{"formula": "triclinic Mo₂O₂BrCl₇", "sg": "P1", "xc": "r2SCAN+D3(BJ)", "crystal density [g/cm3]": 3.215, "average distance from each atom to its closest neighbor [angstrom]": 2.105, "unit-cell parameter a [angstrom]": 6.256, "b [angstrom]": 6.304, "c [angstrom]": 8.040, "avg. NN distance (Cl) [angstrom]": 2.294}
{"formula": "cubic Ti₃Zn", "sg": "Pm3̄n", "xc": "r2SCAN", "crystal density [g/cm3]": 5.436, "average distance from each atom to its closest neighbor [angstrom]": 2.592, "unit-cell parameter a [angstrom]": 5.035, "average of the 12 shortest interatomic distances from the Zn site [angstrom]": 2.815}
{"formula": "trigonal Ga₂Al₂N₃Sb", "sg": "P3m1", "case": "5 GPa", "xc": "r2SCAN", "crystal density [g/cm3]": 5.284, "average distance from each atom to its closest neighbor [angstrom]": 2.002, "average of the 4 shortest interatomic distances from the Sb site [angstrom]": 3.001}
{"formula": "KGaSi", "sg": "P63/mmc", "xc": "HSE06", "crystal density [g/cm3]": 2.763, "average distance from each atom to its closest neighbor [angstrom]": 2.818, "unit-cell parameter a [angstrom]": 4.164, "c [angstrom]": 10.96, "average of the 12 shortest interatomic distances from the K site [angstrom]": 3.646}
{"formula": "Hf2TaAlC4", "sg": "Pmmm", "xc": "r2SCAN", "crystal density [g/cm3]": 11.00, "average distance from each atom to its closest neighbor [angstrom]": 2.241, "unit-cell parameter a [angstrom]": 3.211, "b [angstrom]": 4.480, "c [angstrom]": 6.432, "average of the 6 shortest interatomic distances from the Ta site [angstrom]": 2.240}
{"formula": "monoclinic InGa₄PAs₄", "sg": "Cm", "xc": "HSE06", "crystal density [g/cm3]": 5.133, "average distance from each atom to its closest neighbor [angstrom]": 2.444, "unit-cell parameter a [angstrom]": 13.42, "b [angstrom]": 4.042, "c [angstrom]": 9.926, "lattice angle β of the conventional cell [°]": 119.5}
{"formula": "monoclinic IrPtRh₂", "sg": "P2/m", "xc": "r2SCAN", "crystal density [g/cm3]": 17.31, "average distance from each atom to its closest neighbor [angstrom]": 2.716, "average distance from Ir to its 12 nearest neighbors [angstrom]": 2.720, "average distance from Pt to its 12 nearest neighbors [angstrom]": 2.720}
{"formula": "cubic Rh₃Pt", "sg": "Pm3̄m", "xc": "r2SCAN", "crystal density [g/cm3]": 14.84, "average distance from each atom to its closest neighbor [angstrom]": 2.711, "unit-cell parameter a [angstrom]": 3.835, "closest interatomic contact involving rhodium [angstrom]": 2.711}
{"formula": "hexagonal BaNi₃Cu₂", "sg": "P6/mmm", "xc": "r2SCAN", "crystal density [g/cm3]": 7.976, "average distance from each atom to its closest neighbor [angstrom]": 2.556, "unit-cell parameter a [angstrom]": 5.202, "c [angstrom]": 3.913, "average of the 6 shortest interatomic distances from the Cu site [angstrom]": 2.466}
{"formula": "monoclinic Al₄BNPAs₃", "sg": "Cm", "xc": "r2SCAN", "crystal density [g/cm3]": 3.579, "average distance from each atom to its closest neighbor [angstrom]": 2.122, "unit-cell parameter a [angstrom]": 12.30, "b [angstrom]": 3.767, "c [angstrom]": 9.067, "lattice angle β of the conventional cell [°]": 120.9}
{"formula": "orthorhombic Sc₄OSe₃", "sg": "Cmmm", "xc": "r2SCAN", "crystal density [g/cm3]": 4.966, "average distance from each atom to its closest neighbor [angstrom]": 2.460, "unit-cell parameter a [angstrom]": 7.481, "b [angstrom]": 10.55, "c [angstrom]": 3.666, "average of the 6 shortest interatomic distances from the O site [angstrom]": 2.346}
{"formula": "orthorhombic Ga₄BSb₅", "sg": "Imm2", "xc": "r2SCAN", "crystal density [g/cm3]": 5.647, "average distance from each atom to its closest neighbor [angstrom]": 2.508, "unit-cell parameter a [angstrom]": 4.198, "b [angstrom]": 21.08, "c [angstrom]": 5.969, "average of the 4 shortest interatomic distances from the Ga site [angstrom]": 2.637}
{"formula": "tetragonal ZrAu", "sg": "P4/nmm", "xc": "r2SCAN", "crystal density [g/cm3]": 12.01, "average distance from each atom to its closest neighbor [angstrom]": 2.871, "unit-cell parameter a [angstrom]": 3.540, "c [angstrom]": 6.363, "average of the 12 shortest interatomic distances from the Zr site [angstrom]": 3.131}
{"formula": "tetragonal BaEu₄Mg", "sg": "P4/mmm", "xc": "PBEsol", "crystal density [g/cm3]": 5.553, "average distance from each atom to its closest neighbor [angstrom]": 3.597, "unit-cell parameter a [angstrom]": 3.948, "c [angstrom]": 14.77, "average of the 12 shortest interatomic distances from the Mg site [angstrom]": 3.581}
{"formula": "tetragonal HfPt₂Cu", "sg": "I4/mmm", "xc": "r2SCAN", "crystal density [g/cm3]": 16.99, "average distance from each atom to its closest neighbor [angstrom]": 2.781, "unit-cell parameter a [angstrom]": 3.998, "c [angstrom]": 7.733, "average of the 12 shortest interatomic distances from the Hf site [angstrom]": 2.796}
{"formula": "hexagonal gallium(III) oxide (Ga₂O₃)", "sg": "P6₃/mmc", "xc": "r2SCAN", "crystal density [g/cm3]": 6.110, "average distance from each atom to its closest neighbor [angstrom]": 1.942, "unit-cell parameter a [angstrom]": 3.144, "c [angstrom]": 11.90, "closest interatomic contact involving gallium [angstrom]": 1.815, "experiment": "Ga2O3 (α, R-3c): density 6.48 g/cm³ (293 K)"}
{"formula": "cubic Fr₂NaGaF₆", "sg": "Fm3̄m", "xc": "HSE06", "crystal density [g/cm3]": 6.136, "average distance from each atom to its closest neighbor [angstrom]": 2.232, "unit-cell parameter a [angstrom]": 8.907, "average of the 6 shortest interatomic distances from the Ga site [angstrom]": 1.924}
{"formula": "monoclinic InAlGaP₃", "sg": "Cc", "xc": "r2SCAN", "crystal density [g/cm3]": 3.825, "average distance from each atom to its closest neighbor [angstrom]": 2.391, "unit-cell parameter a [angstrom]": 6.864, "b [angstrom]": 11.90, "c [angstrom]": 6.861, "lattice angle β of the conventional cell [°]": 109.4}
{"formula": "tetragonal V₃Re", "sg": "P4/mmm", "xc": "r2SCAN", "crystal density [g/cm3]": 10.45, "average distance from each atom to its closest neighbor [angstrom]": 2.595, "unit-cell parameter a [angstrom]": 2.992, "c [angstrom]": 6.019, "average of the 8 shortest interatomic distances from the Re site [angstrom]": 2.599}
{"formula": "Ti3NiRh2", "sg": "P4/mmm", "xc": "r2SCAN", "crystal density [g/cm3]": 7.919, "average distance from each atom to its closest neighbor [angstrom]": 2.633, "unit-cell parameter a [angstrom]": 2.987, "c [angstrom]": 9.588, "average of the 12 shortest interatomic distances from the Ni site [angstrom]": 2.723}
{"formula": "tetragonal ZrVCoSi₂", "sg": "I4̄m2", "xc": "r2SCAN", "crystal density [g/cm3]": 5.797, "average distance from each atom to its closest neighbor [angstrom]": 2.460, "average distance from V to its 8 nearest neighbors [angstrom]": 2.519}
{"formula": "trigonal Al₄N₃Sb", "sg": "P3m1", "case": "3 GPa", "xc": "r2SCAN", "crystal density [g/cm3]": 4.059, "average distance from each atom to its closest neighbor [angstrom]": 1.985, "average of the 4 shortest interatomic distances from the Sb site [angstrom]": 2.990}
{"formula": "rhombohedral GaAl₃N₄", "sg": "R3m", "xc": "r2SCAN", "crystal density [g/cm3]": 4.023, "average distance from each atom to its closest neighbor [angstrom]": 1.895, "unit-cell parameter a [angstrom]": 3.113, "c [angstrom]": 30.50, "average of the 4 shortest interatomic distances from the Ga site [angstrom]": 1.933}
{"formula": "RbLiCaTe2", "sg": "I-4m2", "xc": "r2SCAN", "crystal density [g/cm3]": 3.448, "average distance from each atom to its closest neighbor [angstrom]": 3.208, "unit-cell parameter a [angstrom]": 4.886, "c [angstrom]": 15.64, "average of the 4 shortest interatomic distances from the Ca site [angstrom]": 2.988}